First-principles data

r²SCAN run on Mo1 O6 Pd1 Ru1 (Pnnn, no. 48) finished: cell volume per atom = 12 Å³/atom
r²SCAN run on Ti4Mn6AlGe (R-3m) finished: net spin moment = 0.0 μ_B/atom
r²SCAN run on Cd4 Pt1 (R-3m, no. 166), non-spin-polarized finished: cell volume per atom = 24 Å³/atom
r2SCAN+rVV10 run on magnesium tetraborate (Cmcm, no. 63) finished: ΔH_f = -2.7 eV atom⁻¹
r²SCAN run on Mn9 N16 Si7 (P-4, no. 81) finished: largest atomic magnetic moment = 3.77 μB, magnetic polarization J = 0.10 T, magnitude of the spin polarisation P at the Fermi energy = 100 %, min(E_non-FM) − E_FM = -346 meV per magnetic atom
HSE run on Cd1 Co1 S2 (R3m, no. 160) finished: theoretical E_g = 2.9 eV
r²SCAN run on Fe6 Ga6 Mn1 (Immm, no. 71) finished: bulk modulus B = 130 GPa
HSE run on K4FeTe3 (P1) finished: theoretical E_g = 1.9 eV
r2SCAN+D4 run on Mo1 S8 W1 (Pc, no. 7) finished: bulk modulus B = 27 GPa
r²SCAN run on Ag1 Ca1 Cl4 Cu1 (C2/m, no. 12) finished: ρ = 3.51 g/cm³, energy relative to competing phases = 31 meV atom⁻¹, energy of cohesion = 3.51 eV atom⁻¹
derived from AFQMC on cohesion (with the RPA's size correction) run on As1 K1 Mo1 S1 (R3m, no. 160) finished: correlation part of the cohesive energy = 3.25 eV atom⁻¹
r2SCAN+rVV10 run on Au2 Te4 W1 (I-42m, no. 121) finished: cell volume per atom = 30 Å³/atom
r2SCAN+U run on Co2 O5 P1 (P4122, no. 91) finished: ΔH_f = -1.8 eV atom⁻¹
r²SCAN run on hexagonal tungsten bronze iron(III) fluoride finished: net spin moment = 0.0 μ_B/atom
r2SCAN+rVV10 run on La2 Pd1 S5 (Pc, no. 7) finished: net spin moment = 0.0 μ_B/atom
r²SCAN run on As2 Ca1 S6 Si1 (P-1, no. 2) finished: theoretical E_g = 1.8 eV
r²SCAN run on Ag2 O4 Sn1 Sr1 (C2/m, no. 12) finished: ρ = 6.09 g/cm³, energy relative to competing phases = 79 meV atom⁻¹, energy of cohesion = 4.30 eV atom⁻¹
r2SCAN+DMFT at 600 K with a fixed double counting, paramagnetic run on C5 Nb2 Ta4 (C2/m, no. 12) finished: PM-state E_gap (DMFT) = 0.0 eV, DMFT mass renormalization = 1.03, max. local √⟨m_z²⟩ (DMFT) = 1.65 μB, largest screened local moment along one axis from paramagnetic DMFT = 0.05 μB
r²SCAN run on Fe2 Sc1 Si2 Sm1 (P4/nmm, no. 129) finished: ΔH_f = -0.5 eV atom⁻¹
r²SCAN run on Al1 Lu2 Ni9(1 3 0) slab (Cmmm, no. 65) finished: surface energy = 2.2 J/m2
r²SCAN run on Ba3ZrO5 (C2/m) finished: net spin moment = 0.0 μ_B/atom
r²SCAN run on H1 O6 Rh3 (Pmn21, no. 31) finished: cell volume per atom = 9 Å³/atom
r²SCAN run on perovskite BaZrS3 (Pnma) finished: ΔH_f = -2.1 eV atom⁻¹
r2SCAN+U run on Ni2 O6 Si1 Ti1 (R3, no. 146) finished: cell volume per atom = 9 Å³/atom